Computed values

At the HSE06 level, a sheet of Ge2Bi2S5 in P-3m1 (2 layers) shows a theoretical band gap of 1.06 eV.
At the HSE06 level, trigonal CdGa₂HfO₆ in P3̄m1 shows a theoretical band gap of 2.76 eV.
According to PBEsol, a (101̄0) slab of rhombohedral AuCrTe₂ in R3̄m (5.7 Å film) has a theoretical band gap of 0.00 eV.
According to HSEsol, a (001) slab of B-Ta₂O₅ (8.1 Å film) has a theoretical band gap of 4.45 eV. Measurements on bulk Ta2O5 (phase not stated) find a band gap of 4.2 eV (300 K).
According to MVS, a (101) slab of tetragonal WMo₄Si₃ in I4/mcm (8.7 Å film) has a theoretical band gap of 0.00 eV.
At the HSE06+D3 level, PbCdI4 in C2/m shows a theoretical band gap of 2.86 eV.
According to HISS+SOC, a (010) slab of orthorhombic Rh₂B in Pnma (7.5 Å film) has a theoretical band gap of 0.00 eV.
According to HISS, a (110) slab of orthorhombic K₃NbSe₂Te₂ in Fmm2 (8.1 Å film) has a theoretical band gap of 2.57 eV.